Crystal & Symmetry & Case & Theory & Volume [Å³/atom] \\
\hline
Sc5N4P & #12 & -1% uniaxial strain parallel to [010] & PET-OMAD-S (machine-learned potential) & 12.5 \\
HfMo2N3 & #12 & C2/m-ordered, unlike-pair fraction 33% & PBEsol & 10.4 \\